At the GGA-PBEsol level, the band of the symmetric C-H stretch of CH2 bonded to C and N (the lower in wavenumber of 2 such; one mode per cell) at the reacting site before the step (O)2Hf(NEtMe)2* + H2O → (O)2Hf(NEtMe)(OH)* + HNEtMe (earlier: Hf(NEtMe)4 binds at O-H and loses NEtMe as HNEtMe, then the grafted group loses NEtMe as HNEtMe to another O-H) on amorphous SiO2 with 4.1 OH per nm² (1.5 nm² cell) (remark: not checked against measurements; one small patch, and a learned potential made the glass; rough, from few k-points) shows an IR band intensity per simulation cell (sum over both field directions parallel to the surface) of 32 km/mol.